Calculated properties

1. clean amorphous Al$_{2}$O$_{3}$, Cl atom (bonded to B) of intact adsorbed BCl3, surface coverage 0.90 nm⁻²: r²SCAN+rVV10 (remark: one small patch, and a learned potential made the glass; at best metastable, as a reacted form is lower; a bond of the surface opens) Cl-B bond distance 1.79 Å, vertical distance above the highest heavy atom of the adsorbate-free surface 2.2 Å
2. step Si$_{2}$H$_{6}$* + Br* → SiH$_{3}$SiH$_{2}$* + HBr* on Si-terminated NbSi$_{2}$(10-12) at a pre-existing Br coverage of 6.5 per nm², 1.53 nm² surface supercell: rev-vdW-DF2 (remark: this method missed its lab check on clean surfaces' barriers; the barrier may be too high, as the path starts above the reactants' lowest state; the surface itself rearranges; the layer rearranges into a higher form than its reference, and a lower one may exist; it binds differently on the clean surface; the clean surface's value is doubtful) coverage-induced shift of the transition-state energy from its clean-surface value, both relative to the gas phase 2.03 eV
3. atomic H adsorbed on Al-terminated γ-TiAl(110) precovered with 4.4 Al(CH3) per nm², 1.37 nm² surface supercell: r²SCAN+rVV10//rev-vdW-DF2 (remark: the same calculation in rev-vdW-DF2 missed its lab check on clean surfaces; the slab's lower magnetic state isn't used) reaction energy of formation from gaseous H$_{2}$ -0.02 eV, change in adsorption energy relative to the clean surface (positive = weaker binding) 0.62 eV
4. NiO(100) at zero adsorbate coverage, reaction NiCl2* + NH3(g) → NiCl2(NH3)* at a top Ni atom (originally bonded to 5 O), surface unit cell of 1.38 nm²: ωB97M-V//r²SCAN+rVV10 (remark: not checked against measurements) reaction energy of the ligand uptake step -1.06 eV
5. cubic diamond (carbon), ($\mathrm{Si_{C}}$–$\mathrm{Mg_{C}}$) defect complex, charge +1, spin 1/2, about Cs symmetry, nucleus: C with 3 C at 1.47 to 1.62 Å and 1 Mg at 1.85 Å, with the most spin: HSE06 (remark: probably depends on the cell's size) ¹³C Fermi contact term a 50.0 MHz, axial component b of the carbon-13 hyperfine tensor (A∥ = a + 2b) 31.5 MHz, site spin magnetisation (Voronoi-cell integration) 0.261 electrons, s-orbital spin population in the atom's PAW sphere 0.012 electrons, local p-channel spin population (PAW-sphere projection) 0.170 electrons
6. the aqueous cleavage of the B-O bond of B(OH)F-OSi(OH)3 (a cluster model of borosilicate glass) by H2PO4⁻, 3 further explicit waters, etchant at 1 mol/L, associative path: PBE0-D3(BJ)/SMD//B3LYP-D4 (remark: this method missed its lab check) effective activation Gibbs energy at 25 °C (maximum rise above the lowest preceding minimum, reactants included) 42.1 kJ mol⁻¹, log10(k$_{Eyring}$/s⁻¹) per bond at 25 °C with 1 mol/L etchant 5.4
7. diamond cubic Si (Fd-3m), Al on Si's site next to interstitial Ni, net spin 1 μB at charge 0 and 0 μB at charge -1: HSE06 + one-dimensional multiphonon theory (remark: other routes probably dominate; depends on where the coupling is taken; such values missed their lab check badly, and real capture can be far faster) direct nonradiative multiphonon electron capture cross section at room temperature, initial charge state 0 5.5e-21 cm², direct nonradiative multiphonon electron capture cross section at T = 150 K, initial charge state 0 2.1e-23 cm², direct nonradiative multiphonon electron capture cross section at T = 450 K, initial charge state 0 1.1e-19 cm², electron capture coefficient C$_{n}$ at room temperature by direct multiphonon capture, initial charge state 0 1.1e-13 cm³/s, activation energy of the electron capture cross-section near 300 K, charge state 0 0.20 eV
8. reaction 5 Ti(N(CH3)2)2Cl2(g) + 11 Si2Cl6(g) → Ti5Si3(s) + 19 SiCl4(g) + 10 CH3NCH2(g) + 5 H2(g): ωB97M(2) with measured sublimation enthalpies and rev-vdW-DF2's formation energy of the solid (remark: the same calculation in ωB97M-V missed its lab check) ΔH$_{r}$ at 298 K 11.35 eV
9. SiH$_{3}$OCH$_{3}$* dissociation into CH$_{3}$O* + SiH$_{3}$* on the silicon-terminated (210) surface of HfSi (b < c < a setting): RPBE//rev-vdW-DF2 activation energy (E$_{a}$) relative to the adsorbed reactant state 0.28 eV, saddle-point energy with respect to the gaseous reactant -0.46 eV
10. solid Co(C15H23Si2)2 (C15H23Si2 has SMILES C[Si](C)(C)c1cc([Si](C)(C)C)[c-]2ccccc12), molecular crystal in the P21/c structure, primitive cell of 4 formula units: r²SCAN+rVV10//rev-vdW-DF2 (remark: the same calculation in rev-vdW-DF2 missed its lab check on differences between like compounds) E$_{sub}$ (no ZPE or thermal corrections) 163.0 kJ mol⁻¹, latent heat of sublimation at 298 K, estimated by subtracting 2RT from the static energy 158.0 kJ mol⁻¹
11. anatase (titania), $\mathrm{Ni_{Ti}}$ defect, charge +2, spin 1, about C2 symmetry, nucleus: Ti with 6 O at 1.81 to 2.16 Å, 2.16 Å from the atom with the most spin, mean of 2 alike: DD-PBE0 on HSE06 geometries (remark: a lower, rearranged state exists) site spin magnetisation (Voronoi-cell integration) -0.016 electrons
12. cubic MgO (magnesia) (Fm-3m, cubic), $\mathrm{V_{O}}$ defect, μ$_{tot}$(q = +1) = 1 μB, μ$_{tot}$(q = 0) = 0 μB: HSE06 transition level ε(1+/0) measured from the VBM 3.77 eV, transition level ε(1+/0) measured down from the CBM 2.77 eV